r2SCAN meta-GGA predicts that Zn2YNbO6 in Cc has a density ρ of 5.221 g/cm3, a mean nearest-neighbour distance of 1.958 angstrom, a length of lattice vector a of 11.58 angstrom, a lattice constant b of 7.887 angstrom, a lattice constant c of 6.130 angstrom and a conventional-cell β of 111.8 deg.